GGA-PBE predicts that the (100) surface of CoNi2Si6 (I4/mmm) (3.8 Å film) has a specific surface energy of 1.41 J m⁻².
GGA-PBE gives the (100) facet of TiAl4 intermetallic (C2/m, No. 12) (film thickness 7.2 Å) a specific surface energy of 1.37 J m⁻².
GGA-PBE gives the (100) facet of SrCa5 intermetallic (C2/m, No. 12) (film thickness 6.5 Å) a specific surface energy of 0.42 J m⁻².
GGA-PBEsol gives the Ta2Nb3CN4 (110) surface (I4/mmm, No. 139) (film thickness 8.8 Å) a specific surface energy of 1.44 J m⁻².
MS2 gives the tetragonal HfO2 (100) surface (film thickness 3.6 Å) (remark: doubtful: it includes the strain energy of another functional's geometry) a specific surface energy of 1.03 J m⁻².
rev-vdW-DF2 predicts that the (110) surface of WGeSi (I4mm) (11.5 Å film) (remark: doubtful: it includes the strain energy of another functional's geometry) has a specific surface energy of 2.26 J m⁻².
GGA-PBEsol predicts that the SnGe2Se3 (11-20) surface (P3m1, No. 156) (film thickness 6.0 Å) has a specific surface energy of 0.44 J m⁻².
MEAM (force field) predicts that the B2 CoFe (110) surface (Pm-3m, No. 221) (film thickness 5.9 Å) has a specific surface energy of 2.49 J m⁻².
GGA-PBE gives the (100) facet of calcium manganese sulfide (CaMn5S6) (C2/m, No. 12) (film thickness 11.1 Å) (remark: not the ground state) a specific surface energy of 0.77 J m⁻².
GGA-PBE predicts that the ordered Ga0.5Al0.5P (11-20) surface (P3m1, No. 156) (film thickness 5.8 Å) has a specific surface energy of 0.79 J m⁻².
PW91 gives the (010) surface of YZrPt2 (Amm2) (3.5 Å film) (remark: doubtful: it includes the strain energy of another functional's geometry) a specific surface energy of 1.54 J m⁻².
MACE-MPA-0 (machine-learned potential) gives the (110) facet of TlIn intermetallic (Imma, No. 74) (film thickness 11.3 Å) a specific surface energy of 0.25 J m⁻².
PBE+D3 predicts that the AlB2N2P (100) surface (Imm2, No. 44) (film thickness 6.7 Å) (remark: doubtful: it includes the strain energy of another functional's geometry) has a specific surface energy of 0.92 J m⁻².
GGA-PBEsol gives the HInO2 (100) surface (Pmn21, No. 31) (film thickness 9.9 Å) a specific surface energy of 1.25 J m⁻².
SevenNet-l3i5 (machine-learned potential) predicts that the (001) facet of OsGa3 intermetallic (P42/mnm, No. 136) (film thickness 13.5 Å) has a specific surface energy of 0.97 J m⁻².
GGA-PBE predicts that the (10-10) surface of L11 PtCu (R-3m) (4.7 Å film) has a specific surface energy of 1.77 J m⁻².
GGA-PBEsol gives the ordered Ge0.5Si0.5O2 (100) surface (Pmn21, No. 31) (film thickness 4.2 Å) a specific surface energy of 2.31 J m⁻².
MACE-MPA-0+D3(BJ) (machine-learned potential) predicts that the chalcopyrite MgSiN2 (110) surface (I-42d, No. 122) (film thickness 4.9 Å) has a specific surface energy of 2.66 J m⁻².
r²SCAN gives the ordered Ga0.5Al0.5 (10-10) surface (R-3m, No. 166) (film thickness 10.0 Å) (remark: doubtful: it includes the strain energy of another functional's geometry) a specific surface energy of 0.63 J m⁻².
r²SCAN gives the PdNiGeSi (010) surface (Pmc21, No. 26) (film thickness 11.9 Å) a specific surface energy of 1.70 J m⁻².
MACE-MPA-0 (machine-learned potential) predicts that the (001) facet of titanium oxide (TiO2) (Pnma, No. 62) (film thickness 4.5 Å) (remark: doubtful) has a specific surface energy of 0.86 J m⁻². Experiment gives TiO2 (rutile, P42/mnm) a mean surface energy of 2.2 J/m² (calorimetry).
PET-OMat-S (machine-learned potential) predicts that the (11-20) surface of Ni2Cu (P-3m1) (5.0 Å film) has a specific surface energy of 2.24 J m⁻².
MACE-MPA-0 (machine-learned potential) predicts that the (110) facet of nickel silicide (NiSi2) (Fm-3m, No. 225) (film thickness 9.5 Å) has a specific surface energy of 1.17 J m⁻².
GGA-PBE predicts that the (110) facet of titanium niobium germanide (TiNbGe4) (F222, No. 22) (film thickness 4.4 Å) has a specific surface energy of 1.59 J m⁻².